Simulation summary

crystal  space group  theory  result
Y2Pd3AuSi4  P-4m2  r2SCAN meta-GGA  closest Pd–Si contact distance 2.38 Å; closest Au–Si contact distance 2.51 Å; closest Y–Si contact distance 3.16 Å
Sr8NiZn2  #12  r2SCAN+rVV10  Zn–Zn nearest-neighbor distance 2.69 Å; closest Sr–Ni contact distance 2.87 Å; closest Sr–Zn contact distance 3.22 Å
Cs2TeF7  #15  r2SCAN meta-GGA  closest Te–F contact distance 1.99 Å; closest Cs–F contact distance 2.96 Å
GdHoH2I4  #187  r2SCAN+rVV10  closest Gd–H contact distance 2.30 Å; closest Ho–H contact distance 2.30 Å; closest Ho–I contact distance 3.11 Å; closest Gd–I contact distance 3.14 Å
CsPuNbO6  #74  r2SCAN+U  closest Nb–O contact distance 1.95 Å; closest Pu–O contact distance 2.04 Å; closest Cs–O contact distance 3.28 Å
Pt3Sb2  #164  r2SCAN meta-GGA  closest Pt–Sb contact distance 2.62 Å; Pt–Pt nearest-neighbor distance 2.87 Å
Nb3Mo4  #139  r2SCAN meta-GGA  Mo–Mo nearest-neighbor distance 2.72 Å; closest Nb–Mo contact distance 2.77 Å
Mg2Pt3Zn4  #12  r2SCAN meta-GGA  Zn–Zn nearest-neighbor distance 2.59 Å; closest Pt–Zn contact distance 2.63 Å; closest Mg–Pt contact distance 2.65 Å
K5EuMo4O16  #10  r2SCAN meta-GGA  closest Mo–O contact distance 1.73 Å; closest Eu–O contact distance 2.31 Å; closest K–O contact distance 2.58 Å
TmCuSb2  #129  r2SCAN meta-GGA  closest Cu–Sb contact distance 2.65 Å; Sb–Sb nearest-neighbor distance 2.99 Å; closest Tm–Sb contact distance 3.12 Å
K3AuI2  Immm  r2SCAN+rVV10  closest K–Au contact distance 3.35 Å; closest K–I contact distance 3.45 Å
LiCa2Fe2N3  #15  r2SCAN meta-GGA  closest Fe–N contact distance 1.85 Å; closest Li–N contact distance 1.97 Å; closest Ca–N contact distance 2.41 Å